Calculated properties

compound & case & method & strong-absorption onset (α = 10 μm⁻¹) [eV] & 589 nm reflectivity [%] & index of refraction at 589 nm & extinction coefficient at 589 nm & index of refraction at 193 nm & extinction coefficient at 193 nm \\
\hline
Ruddlesden-Popper Ba2ZrO4 & +1% uniaxial strain parallel to [001] & WC & 4.161 & 14.87 & 2.256 & 0.000 & 2.137 & 1.081 \\